{"formula": "bare ruthenium (0001) substrate compared with a beta-Si3N4 (0001) substrate exposing 6.0 OH and 6.0 NH sites per nm²", "case": "initial uptake of tricarbonyl(trimethylenemethane)ruthenium after the inhibitor acetic acid (100 Pa; a full layer wherever it stays), P_prec = 10 Pa", "xc": "transition-state theory on optB88-vdW//r2SCAN+rVV10 (no better than guessing on published processes)", "remark": "r2SCAN+rVV10 missed its lab check on sticking probabilities; first steps on ideal surfaces, not a film's selectivity; the slab has a lower form; this approach missed its lab check on selectivity; uptake on Ru(0001) is rough; uptake on hydroxylated Si3N4 may be too low", "log10 of the uptake rate on Ru(0001) over that on hydroxylated Si3N4 (150 °C)": -13.7}